First-principles data

When an added B atom (bonded to 1 O at 1.35 Å and 2 Si at 2.08 Å; 1.0 Å into the Si from the Si/SiO2 interface at the channel's lower face) at a Si dangling bond (backed by two Si and one O) with B in place of the Si (charge 0; 1.0 Å into the Si from the Si/SiO2 interface at the channel's lower face) in a stack of La-doped HfO2/SiO2/Si(001) is calculated with HSE06 (remark: one small model of the interface), the IAO atomic charge of boron in the electronic ground state is 0.05 e.